Bi₃SbSeTe₅ (space group Pm), -2.4% [100] uniaxial strain, lateral dimensions fixed
functional: PBE+D3(BJ)
energy difference ΔE with respect to the unstrained lattice: 4.640 meV per atom
applied uniaxial stress (σ > 0 for tension): -1.952 GPa

cubic perovskite LaAlO₃, -1.5% equibiaxial strain in (001)
functional: PET-OMAD-S (machine-learned potential)
energy difference ΔE with respect to the unstrained lattice: 5.716 meV per atom
⟨σ_∥⟩ (tension positive): -5.873 GPa

W₂MoCo (space group Fm-3m), +1.6% [111] uniaxial strain, lateral dimensions fixed
functional: EAM (force field)
energy difference ΔE with respect to the unstrained lattice: 5.034 meV per atom
applied uniaxial stress (σ > 0 for tension): 6.595 GPa

orthorhombic perovskite BaPbO₃, [100] axis strained uniaxially by -0.5%
functional: r²SCAN
energy difference ΔE with respect to the unstrained lattice: 0.262 meV per atom
applied uniaxial stress (σ > 0 for tension): -0.831 GPa

RbAgF₃ (space group Pm-3m), +1% [111] uniaxial strain, lateral dimensions fixed
functional: SevenNet-0 (machine-learned potential)
energy difference ΔE with respect to the unstrained lattice: 0.267 meV per atom
applied uniaxial stress (σ > 0 for tension): 0.485 GPa

TiSSe, atomically thin sheet, uniaxially strained in-plane by +3%, normal to a shortest lattice vector
functional: CHGNet 0.3.0 (machine-learned potential)
energy difference ΔE with respect to the unstrained lattice: 2.837 meV per atom
σ_2D (uniaxial, tensile positive): 0.835 N/m

spinel Si₃N₄, -1% equibiaxial strain in (001)
functional: GFN1-xTB (tight binding)
energy difference ΔE with respect to the unstrained lattice: 2.977 meV per atom
⟨σ_∥⟩ (tension positive): -5.388 GPa

gamma-TiH (space group P4₂/mmc), +2.4% biaxial strain parallel to (001), zero out-of-plane strain
functional: MACE-MPA-0 (machine-learned potential)
energy difference ΔE with respect to the unstrained lattice: 9.439 meV per atom
⟨σ_∥⟩ (tension positive): 6.091 GPa